First-principles data

* IrCu2Al3 (Fmm2): MACE-MPA-0 (machine-learned potential) lowest optical-branch frequency at the BZ center (negative for an imaginary mode) -44.96 cm^-1
* AuNiSn2 (P-31m): GGA-PBE lowest optical-branch frequency at the BZ center (negative for an imaginary mode) 45.03 cm^-1